{"formula": "dissociation of SnCl3 into SnCl2 and Cl in the gas phase", "xc": "B2GP-PLYP-D3(BJ)//ωB97X-D3(BJ)", "remark": "not checked against measurements", "bond dissociation energy at 0 K [eV]": 1.74}
{"formula": "gas-phase dissociative ionization e⁻ + nPrOH → CH2CH2OH + CH3⁺ + 2 e⁻", "case": "parent molecule: 1-propanol", "xc": "CCSD(T)//ωB97X-D3(BJ)", "thermochemical threshold energy at 0 K [eV]": 13.59}
{"formula": "triply charged cation [Cr(C2H3N3)(H2O)5]³⁺ in water", "case": "octahedral, quartet, ligand bound by 1 ring N, protonated at ring N; ligand, in any protonation state: 1,2,4-triazole", "xc": "ωB97M-V/SMD//B3LYP-D4 with no outer waters", "Wiberg bond order from Cr to the ligand's ring N": 0.44, "lowest Wiberg bond order from Cr to water": 0.33, "highest Wiberg bond order from Cr to water": 0.36}
{"formula": "RhSi", "sg": "P213", "case": "free-standing 1.08 nm thick (111) film, 16 atomic layers, unlike faces with the top one Rh-terminated and cut 0.81 Å above the next Si layer", "xc": "PBEsol on rescaled r2SCAN geometries", "density of states at the Fermi level [states/(eV atom)]": 0.541}
{"formula": "otherwise H-saturated Si(001)(2×1)", "case": "reaction Si2H6(g) → SiH3* + SiH3* (dissociative adsorption; SiH3 goes to the As atom and SiH3 to the Si atom) at the two atoms of one dimer (bare Si and bare As), surface cell area 2.36 nm²", "xc": "HSE06-D3(BJ)//r2SCAN+rVV10 with a ωB97M-V cluster correction", "remark": "r2SCAN+rVV10 missed its lab check on barriers", "activation barrier (from the adsorbed state) [eV]": 0.60, "transition-state energy (relative to the separated reactants) [eV]": 0.14, "overall barrier (largest rise from any state to a later one) [eV]": 0.60}
{"formula": "reaction CuCl(CO)(g) + e⁻ → CuCl(g) + CO⁺(g) + 2e⁻", "xc": "CCSD(T)//ωB97X-D3(BJ)", "remark": "not checked against measurements", "thermochemical threshold energy at 0 K [eV]": 15.89}
{"formula": "rhombohedral Ga2Li3", "sg": "R-3m", "case": "r2SCAN-optimized geometry", "xc": "r2SCAN + Boltzmann transport with a constant relaxation time", "remark": "this method missed its lab check on Hall coefficients for a constant mean free path", "ordinary weak-field Hall coefficient at 295 K (negative if electron-like) (field along a) [×10⁻¹⁰ m³/C]": 1.48, "ordinary weak-field Hall coefficient at 295 K (negative if electron-like) (field along c) [×10⁻¹⁰ m³/C]": 6.08, "ordinary weak-field Hall coefficient at 295 K (negative if electron-like) (averaged over directions) [×10⁻¹⁰ m³/C]": 3.02}
{"formula": "free pair of neutral iron and gold atoms", "case": "lowest electronic state found, classical scattering, repulsive part of the potential, vs. center-of-mass energy", "xc": "scalar-relativistic r2SCAN", "remark": "not checked against measurements", "momentum-transfer cross section (at 100 eV) [Å²]": 4.37, "momentum-transfer cross section (at 300 eV) [Å²]": 2.79, "momentum-transfer cross section (at 1000 eV) [Å²]": 1.60, "momentum-transfer cross section (at 3000 eV) [Å²]": 0.893}
{"formula": "[Sc(NH3)(OH)(H2O)4]²⁺(aq)", "case": "six-coordinate octahedral, total spin 0", "xc": "ωB97M-V/SMD//B3LYP-D4 with 12 explicit outer waters", "total intrinsic atomic orbital charge on the outer waters [e]": 0.61}
{"formula": "loss of one Cl atom from adsorbed SiH2Cl2 to the Ni/Si-terminated NiSi(111) surface, leaving SiH2Cl* and Cl*", "xc": "rev-vdW-DF2", "remark": "this method missed its lab check; the saddle is mainly another motion than the bond's breaking; further bonds break past the saddle", "activation barrier from the adsorbed reactant [eV]": 0.32, "energy of the transition state relative to the gas-phase reactant [eV]": -0.08}
{"formula": "Si(100) (2×1) reconstructed surface with every dimer atom capped by one Cl", "case": "GeH4 adsorbed, 1.18 nm² surface unit cell", "xc": "transition-state theory on r2SCAN+rVV10", "remark": "not checked against measurements", "Arrhenius activation energy of molecular desorption (250 °C) [eV]": 0.03, "log10 of the prefactor of molecular desorption in s⁻¹ (250 °C)": 13.2, "log10 of the rate constant of molecular desorption in s⁻¹ (150 °C)": 12.9, "log10 of the rate constant of molecular desorption in s⁻¹ (250 °C)": 13.0, "log10 of the rate constant of molecular desorption in s⁻¹ (350 °C)": 13.0, "log10 of the rate constant of molecular desorption in s⁻¹ (450 °C)": 13.0}
{"formula": "amorphous InGaZnO_x (In/Ga/Zn molar ratio 2/2/1)", "case": "Zn atom (bonded to 4 O; 3.67 Å from the defect) at interstitial H (charge -1; as H on metal; nearest metals Zn at 1.6 Å, In at 2.3 Å, In at 2.6 Å, Ga at 3.4 Å and In at 3.6 Å)", "xc": "HSE06 on r2SCAN geometries", "remark": "such values missed their lab check; a learned potential made the glass; usually not the lowest form at this charge", "quadrupole coupling C_Q of ⁶⁷Zn [MHz]": 31.1}